DFT results

EuZn2PAs (space group P3m1, no. 156) by PBEsol -> near-Fermi-level density of states (DOS, window half-width ≈ 0.2 eV) 0.685 states/eV per atom, spin polarisation near the Fermi level 94.13 %, maximum atom-resolved spin moment 6.553 μB
MnVO4 (space group P21/c, no. 14), +0.8% biaxial strain in the (010) plane by WC -> near-Fermi-level density of states (DOS, window half-width ≈ 0.4 eV) 0.337 states/eV per atom, spin polarisation near the Fermi level 60.53 %, maximum atom-resolved spin moment 3.023 μB
HfZr2Cr (space group Pmmm, no. 47), -3% biaxial strain in the (010) plane by PBEsol -> V/N 18.7 Å³ per atom
Nb2O5 (space group Pmmn), +2.4% biaxial strain in the (001) plane, other dimensions held by PBE (remark: doubtful) -> E_strain 20.72 meV/atom
hcp Ir (space group P63/mmc, no. 194), +3% biaxial strain in the (11-20) plane, other dimensions held by PBEsol (remark: doubtful) -> mean Fermi velocity ⟨vF⟩ 4.811 10⁵ m/s
PbSi2Ge3 (space group P3m1, no. 156), on the lattice of SnSi2Ge3 by PBE -> near-Fermi-level density of states (DOS, window half-width ≈ 0.2 eV) 0.149 states/eV per atom
ordered Mg0.5Zn0.5O (space group P3m1, no. 156) by LDA -> orientationally averaged effective hole mass (harmonic average) 1.006 m₀
MoB2 (space group P63/mmc, no. 194) by PBEsol -> near-Fermi-level density of states (DOS, window half-width ≈ 0.4 eV) 0.280 states/eV per atom
ZrW2TaSi8 (space group C222, no. 21) by r²SCAN -> formation enthalpy -0.30 eV/atom
Pb2CuO3 (space group Immm, no. 71) by PBE -> calculated bandgap energy 0.00 eV
InCl3, 2D slab by GLLB-SC (remark: doubtful) -> orientationally averaged effective hole mass (harmonic average) 1.469 m₀
Co3Au3Sn2 (space group Pmm2, no. 25) by PBE -> magnetic moment 0.52 μB/atom
ordered WS1.25Te0.75 (space group Cm, no. 8), -2.4% biaxial strain in the (100) plane by PBE+D3(BJ) -> V/N 19.3 Å³ per atom
ordered TiSi0.5Ge0.5O4 (space group Immm, no. 71), +1.5% biaxial strain in the (001) plane by PBEsol -> orientationally averaged effective hole mass (harmonic average) 1.654 m₀, E_strain 8.476 meV/atom, avg. in-plane stress (+ = tension) 9.746 GPa
LiPtInGa (space group F-43m, no. 216) by PBEsol -> C44 45.98 GPa, ν_VRH 0.381, longitudinal wave speed cL in a polycrystal 3.759 km s⁻¹, transverse elastic wave velocity in the polycrystal 1.646 km s⁻¹, Debye temperature from elastic wave velocities 220.3 K
In6P3As2Sb (space group P3m1, no. 156), -1.5% biaxial strain in the (0001) plane by PBEsol -> length of lattice vector a 4.216 Å, c-axis lattice parameter 21.24 Å, crystallographic density Dx 5.351 g cm⁻³, ⟨dNN⟩ 2.575 Å, minimum first-shell coordination distance d_min of P 2.528 Å, maximum first-shell bond length around phosphorus 2.568 Å